First-principles data

* Zn2Si2PAs3 in C2, Ge substituting for P, 1 in 4: HSE06 hybrid DFT theoretical energy gap between occupied and unoccupied states 0.000 eV
* InSiTe3 in P-31m, W substituting for Si, 1 in 6: DFT (PBEsol) theoretical energy gap between occupied and unoccupied states 0.000 eV
* TaNb3As2P2 in P1, Ti substituting for Nb (next to 2 As and 4 P), 1 in 9: DFT (PBEsol) theoretical energy gap between occupied and unoccupied states 0.000 eV
* Bi2Se3O10 in C2/c, substitutional Sb impurity at the Se site (Sb_Se) (3-fold site), 1 out of 6: HSE06 hybrid DFT theoretical energy gap between occupied and unoccupied states 1.374 eV, cell spin magnetic moment 1 Bohr magnetons, highest spin magnetic moment among all atomic sites 0.165 Bohr magnetons